Computed values

Task: estimate the HSE03 result for the In3GaAlP5(11-20) surface (R3m) (8.1 Å film).
Answer: calculated band gap 1.90 eV

Q: What does LDA give for the (11-20) surface of Si2CGe (R3m) (6.9 Å film)?
A: The density of states at the Fermi level is 0.303 states/eV per atom.